Computed values

With r2SCAN meta-GGA, we obtain for an O atom (bonded to 1 In, 1 Ga and 1 Zn; 3.00 Å from the defect) at an O vacancy (charge +2; the missing O was bonded to 2 Ga and 2 Zn; nearest metals Zn at 1.8 Å, Zn at 2.5 Å, Ga at 2.5 Å, Ga at 2.6 Å and Zn at 3.5 Å) in amorphous InGaZnO4 with a low mass density of 5.24 g cm⁻³ (remark: not checked against measurements; a learned potential made the glass; includes a lasting rearrangement of the glass; without the cell's charged background, about 0.2 eV higher per unit of positive charge; with the core hole its sign may differ) an initial-state O 1s binding-energy shift (relative to its element's mean in the defect-free film) of -0.51 eV and an initial-state O 1s binding-energy shift (relative to the same atom without the defect) of -0.61 eV.